crystal, symmetry, method, result
KLiAg2I4, I222, r2SCAN+rVV10, abs(CQ) for I 486 MHz; highest NQR transition frequency for I 144 MHz
Mg8RhCu2, C2/m, DFT-r2SCAN, PDOS(EF) of rhodium 4d orbitals per eV per atom of Rh 0.40; PDOS(EF) of copper 3d orbitals per eV per atom of Cu 0.041
WMo2Cr3, Cmmm, DFT-r2SCAN, avg. Bader charge (W) -0.36 e; avg. Bader charge (Mo) -0.13 e; avg. Bader charge (Cr) 0.20 e
Hf4PS5, C2/m, DFT-r2SCAN, bare intraband plasma frequency ħω_p 3.27 eV; minimum unscreened plasma energy over polarizations 1.94 eV; lowest-energy plasmon 1.27 eV; width Δ(ħω) of the transparency band above the plasmon 0.06 eV; fraction of incident sunlight absorbed by an opaque specimen 58 %; visible light transmittance of a 10 nm film 43 %